{"formula": "otherwise H-covered 4H-SiC(000-1)", "case": "reaction SiF4(g) → SiF3* + F* (dissociative adsorption) at two neighbouring top atoms (bare C and bare C), 0.98 nm² cell", "xc": "r2SCAN+rVV10", "remark": "its electronic state is in doubt", "Bader charge of reacting Si (TS) [e]": 3.32, "Bader charge of reacting F (TS) [e]": -0.88}